Task: estimate the HSE06 with spin–orbit coupling result for holes in Cd2OSe in I-42d.
Answer: thermoelectric power at 600 K and a carrier density of 1e+18 cm⁻³ 688 μV/K, thermoelectric power at 600 K and a carrier density of 1e+19 cm⁻³ 494 μV/K, thermoelectric power at 600 K and a carrier density of 1e+20 cm⁻³ 301 μV/K and thermoelectric power at 600 K and a carrier density of 1e+21 cm⁻³ 138 μV/K

Q: What does HSE06 with spin–orbit coupling give for holes in hambergite (Be2(BO3)(OH))?
A: The thermoelectric power at 600 K and a carrier density of 1e+18 cm⁻³ is 719 μV/K, the thermoelectric power at 600 K and a carrier density of 1e+19 cm⁻³ is 520 μV/K, the thermoelectric power at 600 K and a carrier density of 1e+20 cm⁻³ is 323 μV/K and the thermoelectric power at 600 K and a carrier density of 1e+21 cm⁻³ is 137 μV/K.

Task: estimate the HSE06 with spin–orbit coupling result for electrons in S (sulphur) in P3_221, #154.
Answer: thermoelectric power at 600 K and a carrier density of 1e+18 cm⁻³ -670 μV/K, thermoelectric power at 600 K and a carrier density of 1e+19 cm⁻³ -472 μV/K, thermoelectric power at 600 K and a carrier density of 1e+20 cm⁻³ -276 μV/K and thermoelectric power at 600 K and a carrier density of 1e+21 cm⁻³ -96 μV/K

Task: estimate the r²SCAN with spin–orbit coupling result for electrons in Tb2Ti2O7 in Fd-3m.
Answer: thermoelectric power at 600 K and a carrier density of 1e+18 cm⁻³ -729 μV/K, thermoelectric power at 600 K and a carrier density of 1e+19 cm⁻³ -532 μV/K, thermoelectric power at 600 K and a carrier density of 1e+20 cm⁻³ -340 μV/K and thermoelectric power at 600 K and a carrier density of 1e+21 cm⁻³ -185 μV/K

Task: estimate the HSE06 with spin–orbit coupling result for electrons in Sc4OsCl4 in C2/c, #15 (remark: The electrons are so heavy that they may hop rather than move in bands, which the calculation assumes).
Answer: thermoelectric power at 600 K and a carrier density of 1e+18 cm⁻³ -794 μV/K, thermoelectric power at 600 K and a carrier density of 1e+19 cm⁻³ -596 μV/K, thermoelectric power at 600 K and a carrier density of 1e+20 cm⁻³ -398 μV/K and thermoelectric power at 600 K and a carrier density of 1e+21 cm⁻³ -199 μV/K

Task: estimate the HSE06 with spin–orbit coupling result for holes in Ca4SeS3 in P4/mmm, #123.
Answer: thermoelectric power at 600 K and a carrier density of 1e+18 cm⁻³ 580 μV/K, thermoelectric power at 600 K and a carrier density of 1e+19 cm⁻³ 383 μV/K, thermoelectric power at 600 K and a carrier density of 1e+20 cm⁻³ 201 μV/K and thermoelectric power at 600 K and a carrier density of 1e+21 cm⁻³ 74 μV/K

Q: What does r²SCAN with spin–orbit coupling give for electrons in orthorhombic zirconium molybdate?
A: The thermoelectric power at 600 K and a carrier density of 1e+18 cm⁻³ is -584 μV/K, the thermoelectric power at 600 K and a carrier density of 1e+19 cm⁻³ is -387 μV/K, the thermoelectric power at 600 K and a carrier density of 1e+20 cm⁻³ is -199 μV/K and the thermoelectric power at 600 K and a carrier density of 1e+21 cm⁻³ is -70 μV/K.

Task: estimate the r²SCAN with spin–orbit coupling result for holes in Ag2MgSiTe4 in I-42m, #121 (remark: The undoped crystal's own electrons and holes change the coefficient by 10 μV/K or more up to 10¹⁸ per cm³ at 900 K, and the second set's often at heavier doping and lower temperature too. Those values hang on the gap, and on giving electrons and holes the same relaxation time. r2SCAN usually makes a gap too narrow. HSE06 gives these bands a gap of 1.22 eV).
Answer: thermoelectric power at 600 K and a carrier density of 1e+18 cm⁻³ 563 μV/K, thermoelectric power at 600 K and a carrier density of 1e+19 cm⁻³ 371 μV/K, thermoelectric power at 600 K and a carrier density of 1e+20 cm⁻³ 207 μV/K and thermoelectric power at 600 K and a carrier density of 1e+21 cm⁻³ 99 μV/K